DFT results

CCCCC on Al-terminated θ-CuAl$_{2}$(001)
functional: RPBE//rev-vdW-DF2
remark: the same calculation in rev-vdW-DF2 missed its lab check; the surface itself rearranges
formation energy (against CH4(g) and H2(g)): 9.78 eV

Ru$_{4}$Al$_{3}$B$_{2}$ (P4/mmm), r2SCAN-relaxed structure
functional: r²SCAN
mean Fermi velocity: 5.01 ×10⁵ m/s

glassy InGaZnO$_{4}$, O atom (neighbours Ga at 1.88 Å (which has 5 O), Zn at 2.10 Å (5 O), In at 2.14 Å (5 O), In at 2.35 Å (5 O); 2.62 Å from the defect) at an O vacancy (charge 0; the missing O was bonded to 3 In and 1 Zn; nearest metals Zn at 1.6 Å, In at 2.0 Å, In at 2.3 Å, In at 2.5 Å and Zn at 3.0 Å)
functional: LAK with a full core hole on r²SCAN geometries
remark: such values missed their lab check; a learned potential made the glass
shift of the onset of the O K-edge absorption (relative to the same atom without the defect): -0.74 eV
shift of the centroid of the O K-edge absorption (relative to the same atom without the defect): 0.05 eV

RuO$_{4}$ adsorbed on the clean RuAl(110) surface, coverage 1.00 per nm², reacted: split into RuO2 (on Al and Ru) and 2 × O (on Al and Ru), 2 Ru-O bonds opened
functional: vdW-DF2
remark: the same calculation in r2SCAN+rVV10 missed its lab check; other products may be lower
reactive adsorption energy from the gas (negative if exothermic): -5.92 eV

GaN(10-10), with one F on each top Ga and one H on each top N, etch step *GaF + *N + HF(g) + H2O(g) → *GaF-F + *N-H + H2O(g) (HF splitting its H-F bond over GaF and N, with H2O as the proton's relay), lateral cell area of 0.99 nm²
functional: transition-state theory on RPBE//r²SCAN+rVV10
remark: not checked against measurements
log10 of the rate constant of crossing the barrier in s⁻¹ (from the adsorbed state, 25 °C): -38.1
log10 of the rate constant of crossing the barrier in s⁻¹ (from the adsorbed state, 250 °C): -17.0
log10 of the rate constant of crossing the barrier in s⁻¹ (from the adsorbed state, 600 °C): -5.8

amorphous In-Ga-Zn oxide (In:Ga:Zn = 2:1:1), O atom (bonded to 3 In and 1 Ga; 3.92 Å from the defect) at interstitial H (charge +1; as a hydroxyl; nearest metals In at 2.6 Å, Ga at 2.6 Å, In at 2.6 Å, Ga at 2.6 Å and In at 2.9 Å)
functional: r²SCAN
remark: not checked against measurements; a learned potential made the glass; includes a lasting rearrangement of the glass; without the cell's charged background, about 0.2 eV higher per unit of positive charge; with the core hole its sign may differ
initial-state O 1s binding-energy shift (relative to its element's mean in the defect-free film): 0.40 eV
initial-state O 1s binding-energy shift (relative to the same atom without the defect): 0.18 eV

H-covered InP(001)-2×2, reaction P2(g) → P2* (adsorption of a growth species), one H on each dimer, 1.39 nm² cell
functional: HSE06-D3(BJ)//r²SCAN+rVV10
remark: not checked against measurements
adsorption energy (negative if bound): -1.04 eV

amorphous indium gallium zinc oxide with an atomic ratio of In:Ga:Zn = 1:1:2, O atom (bonded to 3 Ga; 2.86 Å from the defect) at an O vacancy (charge +2; the missing O was bonded to 1 In and 2 Ga; nearest metals In at 2.2 Å, Ga at 3.0 Å, Ga at 3.0 Å, Zn at 3.1 Å and Ga at 3.4 Å)
functional: HSE06 on r²SCAN geometries
remark: such values missed their lab check; a learned potential made the glass
quadrupole coupling C_Q of ¹⁷O: 5.76 MHz

Hf6PtAl2 (P-62m), r2SCAN structure
functional: r²SCAN + SOC + Boltzmann transport with a constant mean free path
remark: not checked against measurements
transverse orbital magnetoresistance Δρ/ρ (averaged over three axes, with field times mean free path at 100 T nm): 0.98 %
transverse orbital magnetoresistance Δρ/ρ (averaged over three axes, with field times mean free path at 1000 T nm): 31 %
longitudinal orbital magnetoresistance Δρ/ρ (averaged over three axes, with field times mean free path at 100 T nm): 0.58 %
longitudinal orbital magnetoresistance Δρ/ρ (averaged over three axes, with field times mean free path at 1000 T nm): 17 %

sp²-bonded amorphous phase of BN, one Ne atom
functional: transition-state theory on rev-vdW-DF2 on r²SCAN+rVV10 geometries
remark: not checked against measurements; the glass is a bond-switching model; uncertain by an order of magnitude or more; a real film may be far more permeable
log10 of the permeability in mol/(m s Pa) (dilute gas, 25 °C, median over 5 cells): -40.2
log10 of the permeability in mol/(m s Pa) (dilute gas, 200 °C, median over 5 cells): -30.5
log10 of the permeability in mol/(m s Pa) (dilute gas, 400 °C, median over 5 cells): -25.6

Pca2₁ ZrO$_{2}$ with Sc on 6.25% and Ta on 6.25% of the cation sites, zero stress, single Zr$_{28}$Sc$_{2}$Ta$_{2}$O$_{64}$ SQS, lowest-energy unconstrained switching path found, 32 f.u. reversed
functional: HSE06 on r²SCAN+rVV10 geometries
theoretical band gap (at the transition state): 5.50 eV

polar orthorhombic (Pca21) Hf0.5Zr0.5O2 with Ti on 6.25% of the cation sites, (111) film at +3% biaxial strain, one quasi-random Hf15Zr15Ti2O64 cell
functional: LDA
remark: not checked against measurements
lattice constant a: 5.265 Å
lattice constant b: 5.037 Å
lattice constant c: 5.040 Å

gas-phase reaction GaH → Ga + H
functional: PBE0-D3(BJ)
remark: not checked against measurements
bond dissociation enthalpy at 298 K: 262.9 kJ/mol
reaction entropy at 298 K and 1 bar: 84 J/(mol K)

an isolated pair of neutral S and Tc atoms, lowest electronic state found, classical scattering by the repulsive part of the potential, by centre-of-mass energy
functional: scalar-relativistic CCSD(T)
remark: not checked against measurements
momentum-transfer cross section (at 100 eV): 3.75 Å²
momentum-transfer cross section (at 300 eV): 2.34 Å²
momentum-transfer cross section (at 1000 eV): 1.19 Å²
momentum-transfer cross section (at 3000 eV): 0.575 Å²

the first transition state in the aqueous cleavage of the Si-N bond of SiF3-NHSiH3 (a cluster model of silicon nitride) by water (helped by F⁻), 3 further explicit waters, etchant at 1 mol/L, associative path; at this point: Si-F forms
functional: ωB97M-V/SMD//B3LYP-D4
Si-N Wiberg bond order (bond to the leaving group): 0.86
intrinsic atomic orbital charge on the central Si: 2.06 e
intrinsic atomic orbital charge on the leaving N: -1.22 e
Si-F Wiberg bond order (forming bond): 0.04

silicon (Si), N–vacancy pair ($\mathrm{v_{Si}}$–$\mathrm{N_{Si}}$), charge 0, Cs symmetry, local vibrational mode: the 2nd highest of 2
functional: RPBE at r²SCAN's lattice
harmonic wavenumber (64-site cell, one k-point): 650 cm-1

isolated slab with 8 metal-atom layers built from bulk ferroelectric Pca21 ZrO$_{2}$ in the (011) orientation, c as the polar axis, 3 O removed from each side per 38 Å² cell, 2 F added for every O removed
functional: PBEsol on r²SCAN+rVV10 geometries
remark: not checked against measurements
energy of the crystal that it was cut from relative to the bulk monoclinic (P21/c) phase: 52.3 meV per cation
vacuum level at the polarization's positive face minus that at its negative face: -1.58 eV

0.5 ML O(3-fold hollow)/Mo(110)-(2×1), O atom (in C2H5O; bonded to C, and to 3 Mo of the surface) of reacted SiMe3(OEt) (split into C3H9Si (on O) and C2H5O (on Mo)), surface coverage 0.89 nm⁻²
functional: PBEsol ΔSCF on r²SCAN+rVV10 geometries
remark: its lab check passed, but had no case like this; other products may be lower
core-level O 1s binding energy (from the Fermi level, calibrated to one measured line): 532.16 eV

CH4 adsorbed on Si-terminated NiSi2(111)
functional: optB88-vdW//rev-vdW-DF2
remark: the same calculation in rev-vdW-DF2 missed its lab check on binding energies
harmonic free energy of adsorption at 10 Pa (200 °C): 0.62 eV
harmonic free energy of adsorption at 10 Pa (300 °C): 0.77 eV
harmonic free energy of adsorption at 10 Pa (400 °C): 0.91 eV

gaseous Nb(OH)2⁻, triplet, anion of: dihydroxoniobium
functional: B2GP-PLYP-D3(BJ)//ωB97X-D3(BJ)
remark: the singlet is spin-contaminated, so the true gap is probably about twice this; spin-contaminated
electronic energy of the singlet relative to the triplet: 0.19 eV

amorphous TiO2 with 4.1 OH per nm², reaction O-H* + HfCl4 → O-HfCl3* + HCl at a full inhibitor layer of acetylacetone (enol) (bound by Hacac + OH* → C5H7O2* + H2O; 2.0 per nm²), less one molecule per cell,, 1.46 nm² cell
functional: r²SCAN+rVV10
remark: one patch of a glass that a learned potential made
reacting H-Cl distance at the transition state: 1.61 Å
reacting Hf-O distance at the transition state: 2.34 Å
reacting O-H distance at the transition state: 1.13 Å
reacting Hf-Cl distance at the transition state: 3.10 Å

second transition state in the aqueous cleavage of the Si-N bond of Si(NH2)F2-NHSiH3 (a cluster model of silicon nitride) by F⁻, 3 further explicit waters, etchant at 1 mol/L, associative path; at this point: 2 H transfers
functional: ωB97M-V/SMD//B3LYP-D4
Si-N Wiberg bond order (bond to the leaving group): 0.76
intrinsic atomic orbital charge on the central Si: 1.88 e
intrinsic atomic orbital charge on the leaving N: -1.19 e

dipolar dissociation (DD) channel e⁻ + GeF(NH$_{2}$)$_{3}$ → [NH$_{2}$]⁻ + [GeF(NH$_{2}$)$_{2}$]⁺ + e⁻ (gas phase)
functional: r²SCAN-D4//ωB97X-D3(BJ)
remark: not checked against measurements
thermochemical threshold energy at 0 K: 10.19 eV

first transition state in the aqueous cleavage of the Si-O bond of Si(OH)-O at a corner of the cage Si4O6, whose other corners bear H (a cluster model of SiO2) by acid hydrolysis with H3O⁺, 3 further explicit waters, etchant at 1 mol/L, associative path; at this point: Si-O forms
functional: ωB97M-V/SMD//B3LYP-D4
Si-O Wiberg bond order (bond to the leaving group): 0.67
intrinsic atomic orbital charge on the central Si: 1.91 e
intrinsic atomic orbital charge on the leaving O: -1.00 e
Si-O Wiberg bond order (forming bond): 0.15

amorphous In-Ga-Zn oxide (In:Ga:Zn = 3:1:1), In atom (bonded to 6 O; 3.81 Å from the defect) at an O vacancy (charge 0; the missing O was bonded to 3 In; nearest metals In at 1.9 Å, In at 1.9 Å, In at 2.0 Å, Ga at 3.5 Å and In at 3.8 Å)
functional: r²SCAN
remark: such values missed their lab check, which had only other elements; a learned potential made the glass
quadrupole coupling C_Q of ¹¹⁵In: -140 MHz
field-gradient asymmetry η: 0.26

ZrO$_{2}$ (polar orthorhombic Pca2₁) doped with Y on 6.25% of the cation sublattice and charge-balanced by vacancies on 1.56% of O sites, (001) layer under equibiaxial strain of -3%, one Zr$_{30}$Y$_{2}$O$_{63}$ special quasi-random cell, domain-wall-free switching with interchange of spacer and polar sublayers
functional: r²SCAN+rVV10
remark: this method missed its lab check; real films switch at far lower fields
intrinsic coercive field from the path's steepest slope (forward): 10.2 MV/cm
intrinsic coercive field from the path's steepest slope (backward): 7.9 MV/cm

heavily N-doped 4H-SiC (P6_3mc) with 6.25% substitution on the Si sublattice (3.0×10²¹ cm⁻³), dopants: neutral and periodic, site: quasi-cubic, neighbors: 4 C, lattice: undoped r2SCAN, site symmetry: m, SOC: off
functional: LAK on r²SCAN geometries
remark: not checked against measurements; another form is close in energy, and other methods may prefer it; the valence band edge is ill-defined
theoretical mean energy of the minority-spin N p level in the gap (above the valence band edge): 1.89 eV
theoretical bottom of the minority-spin N p level in the gap (above the valence band edge): 1.40 eV
theoretical top of the minority-spin N p level in the gap (above the valence band edge): 2.31 eV
filling of the minority-spin N p level in the gap: 0.0 %
share on N of the minority-spin N p level in the gap: 40 %

elementary step AlBr$_{3}$* + * → AlBr$_{2}$* + Br* on W(110)
functional: RPBE//rev-vdW-DF2
energy of the transition state relative to the gas-phase reactant: -1.49 eV

structure with 7 atomic layers of bcc tungsten (110) sandwiched between fcc rhodium (111) leads, films in order from the bottom, supercell of 6/5/6 surface cells, strained ≤ 2.6% to match, close-packed rows of each film at 19° then 19° to those of the film below, lower and upper leads as twin variants
functional: r²SCAN + Landauer transport
remark: this method missed its lab check on sharp joins of pure metals; an idealized interface; it has moments that may be an artifact
specific resistance: 2.38 fΩ m²
mean electron reflection probability: 84.1 %
Landauer conductance per area: 0.3542 ×10¹⁵ S/m²

Al2O3, recoiling Al atom, corundum structure, bonded to 6 O, 190-atom cell at 0 K, kicked along [0.57 0.43 -1 -0.31], 3° from pointing at a bonded neighbour, on a line that passes 0.1 Å from the O atom 1.9 Å ahead, one trajectory after a recoil of 39.1 eV
functional: RPBE on r²SCAN geometries
remark: not checked against measurements
potential energy over the perfect crystal's (at the trajectory's highest frame): 26.33 eV

gaseous CuCl, partial pressure 10 Pa in 100 Pa of N$_{2}$
functional: PBE0-D3(BJ)
remark: not checked against measurements
log10 of the equilibrium fraction of formula units that are monomers (100 °C): -17.9
log10 of the equilibrium fraction of formula units that are monomers (200 °C): -12.3
log10 of the equilibrium fraction of formula units that are monomers (300 °C): -8.8
log10 of the equilibrium fraction of formula units that are monomers (400 °C): -6.3

CH$_{3}$O adlayer on the Si-terminated TiSi(210) surface (b < c < a), simulation cell of 0.97 nm² in the surface plane
functional: rev-vdW-DF2
remark: not checked against measurements; the surface itself rearranges; at best metastable in rev-vdW-DF2; may be far too high, as forms that rebuild the surface were set aside
mean formation energy per adsorbate (14.4 per nm², against CH4(g), H2O(g) and H2(g)): 1.19 eV